Task: estimate the ωB97M-V/SMD//B3LYP-D4 with 12 explicit outer waters result for aqueous-phase [Ce(C6H8N3O2)(H2O)7]2+ (tricapped trigonal prismatic, doublet, ligand bound by 1 amine N and 1 carboxyl O, protonated at ring N; ligand, in any protonation state: L-histidinate).
Answer: total intrinsic atomic orbital charge on the outer waters 0.34 e

Q: What does ωB97M-V/SMD//B3LYP-D4 with 12 explicit outer waters give for aqueous-phase [Bi(C2HO4)(H2O)6]2+ (dodecahedral, singlet, ligand bound by 2 carboxyl O, protonated at carboxyl O; ligand, in any protonation state: oxalate)?
A: The total intrinsic atomic orbital charge on the outer waters is 0.59 e.

Q: What does ωB97M-V/SMD//B3LYP-D4 with 12 explicit outer waters give for aqueous [MoO2(C6H4O2)2]²⁻ (octahedral, singlet, ligand bound by 4 phenolic O; ligand, in any protonation state: catecholate)?
A: The total intrinsic atomic orbital charge on the outer waters is -0.43 e.

Q: What does ωB97M-V/SMD//B3LYP-D4 with 12 explicit outer waters give for [Mg(C6H6O7)(H2O)3] dissolved in water (octahedral, singlet, ligand bound by 1 alcohol OH and 2 carboxyl O, protonated at carboxyl O and coordinated alcohol O; ligand, in any protonation state: citrate)?
A: The total intrinsic atomic orbital charge on the outer waters is 0.10 e.

Task: estimate the ωB97M-V/SMD//B3LYP-D4 with 12 explicit outer waters result for the aqueous [Sn(C6H4O2)(OH)4]²⁻ ion (octahedral, singlet, ligand bound by 2 phenolic O; ligand, in any protonation state: catecholate).
Answer: total intrinsic atomic orbital charge on the outer waters -0.69 e

Task: estimate the ωB97M-V/SMD//B3LYP-D4 with 12 explicit outer waters result for aqueous [Sr(C2O4)(OH)(H2O)5]⁻ (dodecahedral, singlet, ligand bound by 2 carboxyl O; ligand, in any protonation state: oxalate).
Answer: total intrinsic atomic orbital charge on the outer waters -0.27 e

Task: estimate the ωB97M-V/SMD//B3LYP-D4 with 12 explicit outer waters result for the aqueous [Ge(HPO4)(H2PO4)(OH)3(H2O)]²⁻ ion (octahedral, singlet, ligand bound by 2 phosphoryl O, protonated at phosphoryl O ×3; ligand, in any protonation state: phosphate).
Answer: total intrinsic atomic orbital charge on the outer waters -0.45 e

Q: What does ωB97M-V/SMD//B3LYP-D4 with 12 explicit outer waters give for the aqueous [WO2(C6H4NO2)(OH)2]⁻ ion (octahedral, singlet, ligand bound by 1 carboxyl O and 1 ring N; ligand, in any protonation state: picolinate)?
A: The total intrinsic atomic orbital charge on the outer waters is -0.23 e.